TiO₂(101) (anatase, clean surface), ordered monolayer of the phosphonic acid C7H9O3P (R-PO(OH)2 → RPO3H* + H*, R = benzyl, H* on a surface anion)
functional: optB88-vdW on rev-vdW-DF2 geometries
remark: this kind of calculation missed its lab check; at one density or more, protons moved, so the layer isn't quite the equation's product
optimal packing density among 2.58, 3.45 and 5.17 (lowest energy per molecule): 2.58 molecules/nm²

unpassivated (010) face of β-Ga₂O₃, ordered monolayer of the carboxylic acid C13H26O2 (R-COOH → RCOO* + H*, R = dodecyl, H* on a surface anion)
functional: BEEF-vdW on rev-vdW-DF2 geometries
remark: this kind of calculation missed its lab check
optimal packing density among 1.46, 2.91 and 4.37 (lowest energy per molecule): 1.46 molecules/nm²

clean Ag(111) single-crystal surface, ordered monolayer of the phosphonic acid C2H7O3P (R-PO(OH)2 → RPO3H* + ½ H2, R = ethyl)
functional: r²SCAN+rVV10 on rev-vdW-DF2 geometries
remark: this kind of calculation missed its lab check
optimal packing density among 3.47, 3.97 and 4.63 (lowest energy per molecule): 3.97 molecules/nm²

bare m-ZrO₂(1̄11) surface, ordered monolayer of the phosphonic acid C11H26NO3P (R-PO(OH)2 → RPO3H* + H*, R = 11-aminoundecyl, H* on a surface anion)
functional: optB88-vdW on rev-vdW-DF2 geometries
remark: this kind of calculation missed its lab check; at one density or more, a proton has passed between the heads, so the equation gives their average form; at one density or more, protons moved, so the layer isn't quite the equation's product
packing density with the lower energy per molecule (2.25 vs. 4.51): 2.25 molecules/nm²